HSE06 on r2SCAN+rVV10 geometries predicts that monoclinic (P21/c) HfO2 with La on 3.12% of the cation sites and P on 3.12% of the cation sites (stress-free, one quasi-random Hf30LaPO64 cell) (remark: not checked against measurements) has an energy referenced to the polar Pca21 structure of -60.4 meV per formula unit.